## Si3N4, diffusion of interstitial P, β-phase, q = -1
HSE06 results
remark: this method missed its lab check
migration barrier along [0 0 1]: 0.70 eV

## Nd2CoPtO6 in P2_1/c, Nd vacancy hopping, ion charge: 3, path: the easiest
r²SCAN+U on a learned potential's paths results
migration energy: 2.83 eV

## SnO2, diffusion of interstitial N, rutile, q = +1, unpaired electrons: 2
RPA+ on HSE06's orbitals results
remark: If the spin changes on the way, to 0 unpaired electrons, the barrier in r2SCAN could be as low as 1.06 eV; If the spin changes on the way, to 0 unpaired electrons, the barrier in HSE06 could be as low as 1.03 eV; this method missed its lab check
migration barrier along [1 -1 0]: 1.32 eV

## Mg2CdS3 in Fdd2, Mg vacancy hopping, ion charge: 2, path: the easiest
HSE06 on a learned potential's paths results
migration energy: 0.84 eV

## SrTiO3 in I4/mcm, O-vacancy-assisted migration of O-site Cl, tetragonal, q = +3
r2SCAN results
remark: The guest and the vacancy have formal charges of one sign, so they may repel, and be kept together only by the definition
E_mig for 3D diffusion: 0.59 eV
energy of the highest-lying transition state in which the impurity atom moves: 0.59 eV

## ZnS, Zn-vacancy-assisted migration of Zn-site Li, zinc-blende, q = -3
RPA+ on r²SCAN's orbitals results
remark: The guest and the vacancy have formal charges of one sign, so they may repel, and be kept together only by the definition; this method missed its lab check
barrier to long-range migration in 3D: 1.14 eV

## LaAlO3, Cu migration by the interstitial mechanism, rhombohedral, charge +2, unpaired electrons: 1
HSE06 results
remark: this method missed its lab check
barrier to long-range migration in 3D: 1.98 eV

## Cu2O in Pn-3m, diffusion of interstitial Br, cuprite, q = -1
r2SCAN results
remark: The lowest form's or the saddle's largest moves, in the smaller cell and then in HSE06, add up to over 0.8 Å, so HSE06's value is less sure
E_mig for 3D diffusion: 0.38 eV

## HfO2, Hf-vacancy-assisted migration of Hf-site Ti, monoclinic, q = -4
HSE06 results
remark: this method missed its lab check
migration barrier along [0 0 1]: 2.41 eV

## TiO2 in I4_1/amd, diffusion of interstitial Au, anatase, q = +3
HSE06 results
E_mig for 3D diffusion: 1.87 eV

## enargite Cu3AsS4, Cu vacancy hopping, ion charge: 1, path: the easiest
HSE06 on a learned potential's paths results
migration energy: 0.77 eV

## GaP, diffusion of interstitial Mn, zinc-blende, q = 0, unpaired electrons: 3
RPA+ on HSE06's orbitals results
barrier to long-range migration in 3D: 0.63 eV

## Y2O3, O-vacancy-assisted migration of O-site N, bixbyite, q = +1
CCSD(T) embedded in RPA+ results
remark: this method missed its lab check
barrier to long-range migration in 3D: 1.58 eV

## Si2N2O, diffusion of interstitial Li, orthorhombic, q = +1
r2SCAN results
remark: this method missed its lab check
migration barrier along [0 0 1]: 0.15 eV

## InGaAs2, diffusion of interstitial Sn, ordered zinc-blende, q = +2
r2SCAN results
remark: In r2SCAN a form with the displaced host atom further from the guest, or the host further rearranged, lies up to 0.1 eV below the lowest compact form
activation energy for migration in the (0 0 1) plane: 0.89 eV

## ZnO, Zr migration by the interstitial mechanism, wurtzite, charge +4
RPA+ on r²SCAN's orbitals results
remark: In r2SCAN another form that isn't compact lies up to 0.4 eV below the one that the barrier counts from; this method missed its lab check
activation energy for migration in the (0 0 1) plane: 1.45 eV

## RbThSe2F in P2_1/m, Rb vacancy hopping, ion charge: 1, path: the easiest
HSE06 on a learned potential's paths results
migration energy: 0.74 eV

## ZnTe, diffusion of interstitial P, zinc-blende, q = -1
RPA+ on r²SCAN's orbitals results
remark: The final single points moved r2SCAN's barrier by -0.15 eV, so it depends on the k-points, or on which electronic state a run finds; this method missed its lab check
migration barrier at least along [1 0 -1]: 0.52 eV

## BeO in P6_3mc, diffusion of interstitial Ta, wurtzite, q = +5
r2SCAN results
remark: r2SCAN's barrier changed by +0.32 eV from the smaller supercell to the larger, so it may not be converged in the cell's size; In r2SCAN another form that isn't compact lies up to 0.2 eV below the one that the barrier counts from
(0 0 1) in-plane migration barrier: 2.13 eV
upper limit of the migration energy for three-dimensional diffusion: 2.27 eV

## BAs, diffusion of interstitial O, zinc-blende, q = 0
HSE06 results
remark: In earlier runs, with structures that HSE06 relaxed itself, its barrier was 2.33 eV, so r2SCAN's may not suit this or the later methods; this method missed its lab check
barrier to long-range migration in 3D: 2.54 eV

## Ti in P6_3/mmc, Ti-vacancy-assisted migration of Ti-site Co, hcp
r2SCAN results
remark: The search reached its limit of time before it had tried every likely hop, so a lower path is likelier than usual
E_mig for 3D diffusion: 0.90 eV
energy of the highest-lying transition state in which the impurity atom moves: 0.90 eV
diffusional activation energy: 2.98 eV
formation energy of a vacancy: 2.34 eV
solute-vacancy binding energy (positive when binding is favorable): 0.26 eV
experimental value: Ti (β, Im-3m): activation energy of diffusion 1.34 eV (for Co, below about 1200 C, radioactive tracer)

## C, He migration by the interstitial mechanism, diamond-cubic, charge 0
RPA+ on HSE06's orbitals results
barrier to long-range migration in 3D: 2.28 eV

## SiGe, diffusion of interstitial Fe, ordered zinc-blende, q = 0, unpaired electrons: 2
HSE06 results
remark: The search reached its limit of time before it had tried every likely hop, so a lower path is likelier than usual
barrier to long-range migration in 3D: 0.82 eV

## CaF2 in Fm-3m, diffusion of interstitial Ar, fluorite-type, q = 0
r2SCAN results
E_mig for 3D diffusion: 0.99 eV